| Crystal | Case | Method | Remark | log10 of the high-pressure-limit rate constant (cm³ molecule⁻¹ s⁻¹) at 100 °C | log10 of the high-pressure-limit rate constant (cm³ molecule⁻¹ s⁻¹) at 200 °C | log10 of the high-pressure-limit rate constant (cm³ molecule⁻¹ s⁻¹) at 300 °C | log10 of the high-pressure-limit rate constant (cm³ molecule⁻¹ s⁻¹) at 400 °C |
|---|---|---|---|---|---|---|---|
| homogeneous gas-phase silylation step SnCl2 + Si2H6 → Sn(SiH3)Cl + SiH3Cl | - | transition-state theory with Eckart tunneling on ωB97M-V//ωB97X-D3(BJ) | not checked against measurements | -31.1 | -27.6 | -25.2 | -23.6 |
| the gas-phase protolysis HfCl4 + CH3OH → Hf(CH3O)Cl3 + HCl | - | transition-state theory with Eckart tunneling on r2SCAN-D4//ωB97X-D3(BJ) | the same calculation in ωB97M-V missed its lab check on rates | -12.8 | -13.0 | -13.1 | -13.1 |
| gas-phase protolysis Rh(Me-amd)(CO)2 + HCOOH → Rh(HCOO)(CO)2 + HMe-amd | HMe-amd: N,N'-dimethylacetamidine, Me-amd: N,N'-dimethylacetamidinate | transition-state theory with Eckart tunneling on r2SCAN-D4//ωB97X-D3(BJ) | the same calculation in ωB97M-V missed its lab check on rates; overstated, as the saddle lies below the reactants | -15.5 | -15.6 | -15.6 | -15.5 |
| the gas-phase ligand exchange Ti(CH3)Cl3 + Si2H6 → TiH(CH3)Cl2 + SiH3SiH2Cl | - | transition-state theory with Eckart tunneling on PBE0-D3(BJ)//ωB97X-D3(BJ) | not checked against measurements | -29.0 | -26.0 | -24.0 | -22.6 |
| SiHCl3 + SiH3N(CH3)2 → SiHCl2N(CH3)2 + SiH3Cl (gas-phase ligand exchange) | - | transition-state theory with Eckart tunneling on PBE0-D3(BJ)//ωB97X-D3(BJ) | not checked against measurements; part of the path wasn't followed, so the barrier may be higher | -22.6 | -21.2 | -20.3 | -19.6 |
| homogeneous gas-phase silylation step B(CH3)3 + Si2H6 → CH3B(CH3)SiH3 + SiH3CH3 | - | transition-state theory with Eckart tunneling on CCSD(T)//ωB97X-D3(BJ) | not checked against measurements | -39.4 | -34.3 | -30.9 | -28.4 |
| homogeneous gas-phase silylation step TaI5 + SiH4 → Ta(SiH3)I4 + HI | - | transition-state theory with Eckart tunneling on PW6B95-D3(BJ)//ωB97X-D3(BJ) | not checked against measurements | -27.8 | -24.7 | -22.7 | -21.2 |
| gas-phase silylation Cu(P(CH3)3)(acac) + SiH4 → Cu(P(CH3)3)(SiH3) + Hacac | Hacac: acetylacetone (enol), acac: acetylacetonate | transition-state theory with Eckart tunneling on PBE0-D3(BJ)//ωB97X-D3(BJ) | not checked against measurements | -26.0 | -23.4 | -21.6 | -20.3 |
| NbCl5 + CH3CH(CH3)OH → Nb(CH3CH(CH3)O)Cl4 + HCl (protonolysis, gas phase) | - | transition-state theory with Eckart tunneling on ωB97M-V//ωB97X-D3(BJ) | this method missed its lab check on rates; overstated, as the saddle lies below the reactants | -13.7 | -14.0 | -14.2 | -14.3 |
| the gas-phase reaction MoH2Cp2 + SiH3OH → MoH(OSiH3)Cp2 + H2 | second reactant: a molecular model of a lone silanol, in its smallest model; surface modeled: silica | transition-state theory with Eckart tunneling on ωB97M-V//ωB97X-D3(BJ) | not checked against measurements | -39.7 | -34.4 | -30.8 | -28.3 |
| the gas-phase ligand exchange SiH3N(CH3)2 + Al(CH3)3 → SiH2(CH3)(N(CH3)2) + AlH(CH3)2 | - | transition-state theory with Eckart tunneling on CCSD(T)//ωB97X-D3(BJ) | not checked against measurements | -24.1 | -22.4 | -21.2 | -20.4 |
| gas-phase protolysis Si(CH3)3(N(CH3)2) + HCOOH → Si(CH3)2(N(CH3)2)(OCHO) + CH4 | - | transition-state theory with Eckart tunneling on PBE0-D3(BJ)//ωB97X-D3(BJ) | the same calculation in ωB97M-V missed its lab check on rates | -36.2 | -31.9 | -29.1 | -27.0 |